Computed values

crystal; space group; system; theory; result
Zr3Nb3C2N4; P4mm, #99; tantalum-on-niobium substitution (Ta_Nb) (site 1 of 3), 1 out of 12; DFT (r2SCAN); "unit cell dimension a 3.196 Å; cell parameter along the c axis 13.62 Å; doped-site bond distance d_avg, averaged over the 6 nearest neighbours 2.209 Å; volume change per atom -0.059 %"
ordered Hf0.5Zr0.5SSe; P3m1, #156; -; r²SCAN+D3(BJ); "unit cell dimension a 3.713 Å; cell parameter along the c axis 24.10 Å"
Mo2V2S3Se5; Pm; -; r²SCAN+D3(BJ); "unit cell dimension a 5.650 Å; b 3.255 Å; cell parameter along the c axis 12.47 Å"
Cs4In2S5; P-1; Rb substituting for Cs (3-fold site), 1 in 16; DFT (r2SCAN); "unit cell dimension a 7.919 Å; b 9.801 Å; cell parameter along the c axis 11.21 Å; doped-site bond distance d_avg, averaged over the 3 nearest neighbours 3.374 Å; volume change per atom -0.211 %"
Li3BiO4; P2/c, #13; fluorine-on-oxygen substitution (F_O) (6-fold site), F doping level: 4.17%; DFT (r2SCAN); "unit cell dimension a 5.210 Å; b 6.275 Å; cell parameter along the c axis 5.309 Å; doped-site bond distance d_avg, averaged over the 6 nearest neighbours 2.226 Å; volume change per atom 1.173 %"
ordered In0.75Al0.25As; Cm, #8; -; hybrid DFT (HSE06); "unit cell dimension a 7.347 Å; b 4.242 Å; cell parameter along the c axis 27.84 Å"
In2SiO5; P-1, #2; lead-on-indium substitution (Pb_In) (site 4 of 4), 1 out of 8; DFT (r2SCAN); "unit cell dimension a 6.362 Å; b 7.728 Å; cell parameter along the c axis 8.652 Å; doped-site bond distance d_avg, averaged over the 6 nearest neighbours 2.321 Å; volume change per atom 2.296 %"
ordered Mg0.25Zn0.75S; P-43m, #215; gold-on-zinc substitution (Au_Zn), 1 out of 12; DFT (r2SCAN); "unit cell dimension a 5.473 Å; doped-site bond distance d_avg, averaged over the 4 nearest neighbours 2.472 Å; volume change per atom 0.828 %"